When one CO molecule in a-As₂Se₃ is calculated with transition-state theory on r2SCAN on r2SCAN+rVV10 geometries (remark: not checked against measurements; a learned potential made the glass; uncertain by an order of magnitude or more; a real film may be far more permeable; in some cells a lower path may be missing, or one of the path's saddles is unconfirmed, so the barrier may be too low), the log10 permeability in mol/(m s Pa) at 25 °C (dilute-gas limit, median of 5 cells) is -34.6, the log10 permeability in mol/(m s Pa) at 200 °C (dilute-gas limit, median of 5 cells) is -27.5 and the log10 permeability in mol/(m s Pa) at 400 °C (dilute-gas limit, median of 5 cells) is -23.7.